{"compound": "Al₇AsInN₅P₂", "space_group": "Pm, No. 6", "method": "LDA", "volume [Å³/atom]": 14.1}
{"compound": "AgBi₃S₆", "space_group": "P1̄, No. 2", "method": "r2SCAN", "volume [Å³/atom]": 24.8}
{"compound": "C₂H₃AgClN", "space_group": "P2₁/m, No. 11", "system": "at 6 GPa", "method": "rVV10", "remark": "without LO-TO splitting", "highest zone-center phonon [cm-1]": 3055}
{"compound": "NaIn3P2Se2", "space_group": "P-4m2", "method": "PBEsol", "bulk modulus [GPa]": 44}
{"compound": "CaPbF4", "space_group": "P4/mmm", "method": "HSE06+BSE", "binding energy of the lowest direct exciton [eV]": 1.089, "energy of the lowest bright exciton [eV]": 4.926, "refractive index at 589 nm with excitons": 1.815}
{"compound": "Cd₂HgMg₂SeTe₄", "space_group": "Cm, No. 8", "system": "-3% biaxial strain in the (010) plane", "method": "DSH", "computed band gap [eV]": 1.90}
{"compound": "LaSnZn", "space_group": "I4/mmm, No. 139", "method": "HISS", "remark": "doubtful: the average over energy may be far from the value at the Fermi level itself, and can even change the other way", "density of states within about 0.2 eV of the Fermi level [states/eV per atom]": 0.326}
{"compound": "B2CSe", "space_group": "I-42d", "method": "PBEsol", "remark": "without LO-TO splitting", "highest zone-center phonon [cm-1]": 982}
{"compound": "AgCuSe₆Sr₂Y₂", "space_group": "Amm2, No. 38", "method": "r2SCAN", "lowest optical phonon at the zone centre (negative if imaginary) [cm⁻¹]": 44.95}
{"compound": "Mg3Zn2STe4", "space_group": "Cm", "method": "HSE06", "electron effective mass [m_e]": 0.17}
{"compound": "CHfN₃Ta₃", "space_group": "Pm3̄m, No. 221", "method": "LDA", "remark": "without LO-TO splitting", "highest zone-center phonon [cm-1]": 602}
{"compound": "Al₃Ir₅", "space_group": "Cmmm, No. 65", "method": "optB86b-vdW", "remark": "doubtful: it includes the strain energy of another functional's geometry", "formation energy [eV/atom]": -0.58}